epsilon-molybdenum(VI) oxide, biaxially strained by -1.5% in the (001) plane / M06 / onset of strong absorption (10 per μm): 5.041 eV / reflectance at 589 nm: 15.57 % / refractive index at 589 nm: 2.304 / extinction coefficient at 589 nm: 0.000 / refractive index at 193 nm: 3.095 / extinction coefficient at 193 nm: 1.334; vs experiment: unstrained MoO3 (Pnma): refractive index = 2.3
cesium hexafluoroiodate(V) [R-3m] / DFT (PBEsol) / onset of strong absorption (10 per μm): 3.958 eV / reflectance at 589 nm: 7.629 % / refractive index at 589 nm: 1.763 / extinction coefficient at 589 nm: 0.000 / refractive index at 193 nm: 2.021 / extinction coefficient at 193 nm: 0.750
ordered SnS0.4Se0.2Te0.4 [I4mm] / HSE06 hybrid DFT (remark: doubtful) / onset of strong absorption (10 per μm): 0.627 eV
NaLi2AcP2 [P-3m1], under uniaxial strain of +1.6% in the [0001] direction / WC / onset of strong absorption (10 per μm): 1.419 eV / reflectance at 589 nm: 37.01 % / refractive index at 589 nm: 3.553 / extinction coefficient at 589 nm: 1.353 / refractive index at 193 nm: 1.014 / extinction coefficient at 193 nm: 2.213
Ag6Si2O7 [P2/c] / DFT (PBEsol) / onset of strong absorption (10 per μm): 1.711 eV / reflectance at 589 nm: 22.15 % / refractive index at 589 nm: 2.598 / extinction coefficient at 589 nm: 0.634 / refractive index at 193 nm: 1.871 / extinction coefficient at 193 nm: 0.982
MgAg2GeSe4 [Fmm2] / sX-LDA / onset of strong absorption (10 per μm): 2.151 eV / reflectance at 589 nm: 24.15 % / refractive index at 589 nm: 2.857 / extinction coefficient at 589 nm: 0.435 / refractive index at 193 nm: 2.505 / extinction coefficient at 193 nm: 1.337
ZrS2O8 [C2/m] / rev-vdW-DF2 / onset of strong absorption (10 per μm): 4.211 eV / reflectance at 589 nm: 9.856 % / refractive index at 589 nm: 1.915 / extinction coefficient at 589 nm: 0.000 / refractive index at 193 nm: 2.084 / extinction coefficient at 193 nm: 0.325
CaTeF6 [C2/m] / r2SCAN meta-GGA / onset of strong absorption (10 per μm): 4.959 eV / reflectance at 589 nm: 5.134 % / refractive index at 589 nm: 1.586 / extinction coefficient at 589 nm: 0.000 / refractive index at 193 nm: 1.056 / extinction coefficient at 193 nm: 0.000